Simulation summary

According to PBEsol+SOC, tetragonal TbFe2B2 (space group I4/mmm) has a net magnetic moment of 1.4 μB/atom. According to r2SCAN meta-GGA, orthorhombic NaCd2GaSe2S2 (space group Fmm2) has a volume of 26 Å³/atom.